Computed values

crystal	symmetry	functional	remark	result	experiment
cubic double perovskite barium holmium tantalate	-	hybrid DFT (HSE06)	-	crystallographic density Dx 7.95 g/cm3; energy above the lowest-energy combination of other phases -65 meV atom⁻¹	-
Al1 Ga3 Sb4	P-43m	r²SCAN+rVV10	-	crystallographic density Dx 5.24 g/cm3; energy above the lowest-energy combination of other phases 2 meV atom⁻¹; atomisation energy per atom 3.21 eV per atom	-
yttrium tungstate (Y2W3O12)	P213	DFT (r2SCAN)	-	heat of formation -2.84 eV per atom	Y2W3O12 (Pbcn): formation enthalpy -2.89 eV/atom
B9 Hf3 Rb1	P6/mmm	DFT (r2SCAN)	-	heat of formation -0.56 eV per atom	-
Ni(NO3)2	P21/c	r²SCAN+U	-	largest atom-resolved magnetic moment 1.71 Bohr magnetons; magnetization 0.00 T; ferromagnetic stabilization energy relative to the lowest competing magnetic order -1 meV per magnetic atom	-
Mn2 O12 Si4 Ti1	P-1	r²SCAN+U+rVV10	-	E_exfol 15.0 meV Å⁻²	-
C8 Zr11	C2/m	DFT (r2SCAN)	the magnetic order is undecided	total magnetic moment per atom 0.06 μB/atom	-
TlGa3(BO3)4	P2/c	r²SCAN+rVV10	-	compression modulus 195 GPa	-
CsZr14Ga4Sn2Si8	Immm	DFT (r2SCAN)	-	calculated energy gap 0.00 eV	-
In25 Na1 Ni12 Zn2	P2	DFT (r2SCAN)	-	volume 19.1 Å³ per atom	-
ThPa2C2O3	R3m	DFT (r2SCAN)	-	heat of formation -2.43 eV per atom	-
Sn1 Zr2(10-10) surface	P63/mmc	DFT (r2SCAN)	-	surface energy σ 1.64 J/m2	-
B8 Hf5 Pb2	P-6m2	DFT (r2SCAN)	-	total magnetic moment per atom 0.00 μB/atom	-
Cs2 S3 Ta2 Te3	Amm2	r²SCAN+rVV10	-	compression modulus 22 GPa	-
Al6 Cd6 Cu6 Ge1 S17	Cm	r²SCANh	-	calculated energy gap 0.89 eV	-
Ba1 Ge2 Rh1 Ru1	I-4m2	DFT (r2SCAN)	-	volume 21.1 Å³ per atom	-
Al12 Fe1 Mo11 O36	Cm	r²SCAN+U	-	heat of formation -2.56 eV per atom	-
Ti2PTe2	R-3m	r²SCAN+rVV10	-	heat of formation -1.04 eV per atom	-
O5 Ti2 Tl2	C2/m	r²SCAN+U+rVV10	-	calculated energy gap 2.70 eV	-
O6 Pt1 Sr4	R-3c	QSGW with the vertex	-	QP energy gap at the vertex-corrected QSGW level 5.12 eV; minimum direct band gap from QSGW with vertex corrections 5.12 eV	-
Ge7 P6 Zn3	P-42m	DFT (r2SCAN)	-	volume 20.6 Å³ per atom	-
Er9Zr2Co2Ni6Bi11	C2	optB88-vdW	-	volume 23.6 Å³ per atom	-
Ba7CuFe8As16O44	Amm2	r²SCAN+U	-	volume 16.0 Å³ per atom	-
S4 Si1 V2	Pnma	r²SCAN+rVV10	-	crystallographic density Dx 3.36 g/cm3; energy above the lowest-energy combination of other phases -10 meV atom⁻¹; atomisation energy per atom 4.96 eV per atom	-